Computed values

| Compound | Case | Method | Work function [eV] |
|---|---|---|---|
| MoReS₄ | 2D form | WC | 4.53 |
| ordered HfVS₁.₅Se₂.₅ | 2D form | LDA | 5.71 |